First-principles data

HSE06 gives PbRuO3 (P21/m) a mean bond length between the Pb site and its 8 nearest neighbours of 2.710 Å.